First-principles data

r²SCAN + spin-orbit coupling gives KPbSb (P63mc) an energy separation of the spin-split valence bands of 230 meV and a spin-splitting energy ΔE (CB) of 400 meV. r²SCAN + spin-orbit coupling predicts that tetragonal Ca$_2$LiNSe (P4/mmm) has an energy separation of the spin-split valence bands of 0.00 meV, a valence-band spin-splitting constant of 0.00 eV Å, a spin-splitting energy ΔE (CB) of 0.00 meV and a spin-splitting strength α in the conduction band of 0.00 eV Å. r²SCAN + spin-orbit coupling predicts that tetragonal Bi$_2$Ca$_2$KCs (P4mm) has an energy separation of the spin-split valence bands of 0.00 meV, a spin-splitting energy ΔE (CB) of 6 meV and a spin-splitting strength α in the conduction band of 0.34 eV Å. r²SCAN + spin-orbit coupling gives triclinic RbSbH$_2$Br$_8$ (P-1) an energy separation of the spin-split valence bands of 0.00 meV, a valence-band spin-splitting constant of 0.00 eV Å, a spin-splitting energy ΔE (CB) of 0.00 meV and a spin-splitting strength α in the conduction band of 0.00 eV Å.